According to DFT-PBEsol, a (110)-oriented surface of half-Heusler HfPtPb (thickness t = 9.1 Å) has a work function of 4.25 eV.